Simulation summary

low-density amorphous InGaZnO4 (5.24 g/cm³), Zn atom (bonded to 4 O at 1.93 to 2.07 Å), melt-quench model no. 3, without defects; r2SCAN with semicore states (remark: such values missed their lab check; a learned potential made the glass); QCC C_Q for Zn-67: 20.5 MHz
amorphous multicomponent oxide with In, Ga and Zn cations in a mole ratio of 1:3:6, Zn atom (bonded to 6 O at 2.00 to 2.48 Å), melt-quench model no. 4, without defects; LAK on r2SCAN geometries (remark: such values missed their lab check; a learned potential made the glass); QCC C_Q for Zn-67: -17.3 MHz
amorphous multicomponent oxide with In, Ga and Zn cations in a mole ratio of 1:3:2, Zn atom (bonded to 5 O; 3.94 Å from the defect) at an O vacancy holding one H (charge -1; as H on metal; the missing O was bonded to 1 In and 2 Ga; nearest metals Ga at 1.8 Å, Ga at 2.0 Å, Ga at 2.8 Å, In at 3.0 Å and Zn at 3.3 Å); HSE06 on r2SCAN geometries (remark: such values missed their lab check; a learned potential made the glass; metals trap two of the electrons, and in HSE06 such forms are almost never as stable as charge +1; includes a lasting rearrangement of the glass); QCC C_Q for Zn-67: -14.3 MHz
amorphous multicomponent oxide with In, Ga and Zn cations in a mole ratio of 4:2:3, Zn atom (bonded to 4 O at 1.92 to 2.05 Å), melt-quench model no. 4, without defects; LAK on r2SCAN geometries (remark: such values missed their lab check; a learned potential made the glass); QCC C_Q for Zn-67: 25.9 MHz